Formula, Space group, System, Method, Remark, Result
Au2SbF8, C2/m, -, SCAN+rVV10, doubtful: it includes the strain energy of another functional's geometry, formation enthalpy -1.67 eV per atom
tetragonal RhSn₂SrZn, "P4/nmm, No. 129", -, PBEsol, -, bulk modulus B 76 GPa
trigonal S₂Se₈Sn₃Ta₂, "P3m1, No. 156", "nitrogen at the sulfur position (next to 3 Ta), substituted fraction x = 1/6", r2SCAN+SOC, -, density of states within about 0.4 eV of the Fermi energy 0.308 states/eV per atom
Sc2Fe2CSn2, C2/m, "(010) surface, 5.1 Å film", r²SCAN, -, work function Φ 3.69 eV